Calculated properties

Y2SiTe (space group I41/amd) by r2SCAN -> shear modulus of elasticity 42 GPa, elastic modulus 104 GPa
hexagonal Ti4CdC3 (space group P6_3/mmc, No. 194) by r2SCAN -> shear modulus of elasticity 105 GPa, elastic modulus 260 GPa
CeHf7O16 (space group P1) by r2SCAN -> shear modulus of elasticity 105 GPa, elastic modulus 270 GPa
tetragonal Ag2MgSnS4 (space group P-42m, No. 111) by r2SCAN -> shear modulus of elasticity 15 GPa, elastic modulus 42 GPa